{"compound": "amorphous 2:3:1 indium-gallium-zinc oxide", "system": "nearest metal to an H on metal at an O vacancy holding one H (charge -1; with two electrons trapped on metals)", "method": "DFT-r2SCAN", "remark": "such values missed their lab check; a learned potential made the glass; most sites may ionize in a larger cell; some sites include a lasting rearrangement of the glass; most sites are probably less stable than at charge +1", "size of the quadrupole coupling C_Q of ⁷¹Ga (mean over 6 sites where that is Ga) [MHz]": 20.8, "size of the quadrupole coupling C_Q of ⁷¹Ga (lowest of 6 sites where that is Ga) [MHz]": 14.3, "size of the quadrupole coupling C_Q of ⁷¹Ga (highest of 6 sites where that is Ga) [MHz]": 37.6, "scatter (1σ) of the size of the quadrupole coupling C_Q of ⁷¹Ga (over 6 sites where that is Ga) [MHz]": 9.0}
{"compound": "a-InGaZnO₄ at a low density of 5.24 g/cm³", "system": "metal with a share of the trapped electrons at an O vacancy holding one H (charge -1; with two electrons trapped on metals)", "method": "LAK on r2SCAN geometries", "remark": "such values missed their lab check; a learned potential made the glass; some sites may ionize in a larger cell; most sites are probably less stable than at charge +1", "size of the quadrupole coupling C_Q of ⁷¹Ga (highest of 7 sites where that is Ga) [MHz]": 35.1, "scatter (1σ) of the size of the quadrupole coupling C_Q of ⁷¹Ga (over 7 sites where that is Ga) [MHz]": 9.3}